First-principles data

| compound | symmetry | system | method | remark | net spin magnetisation per cell [μB] | maximum local spin moment [μB] |
|---|---|---|---|---|---|---|
| GeSi2N4 | #9 | B atom occupying a Si lattice site (B_Si) (site 2 of 2), site fraction 1/8 | PBEsol | - | 0.999 | 0.088 |
| Ti2Si3C5 | #156 | Nb atom occupying a Ti lattice site (Nb_Ti) (site 1 of 2), 16.7% Nb substitution | PBE | doubtful | 0.996 | 0.120 |
| MoWS4 | P-6m2 | Sb substituting for Mo, under -1% of biaxial strain in the (0001) plane, 1 in 4 | PW91 | doubtful | 0.000 | 0.000 |
| BaSrTi2O6 | #6 | neutral vacancy on the O sublattice (V_O) (site 3 of 4), 30-atom simulation cell | PBE | doubtful: the moment doesn't fit the electron count, so bands are partly filled on this k-mesh | 0.841 | 0.114 |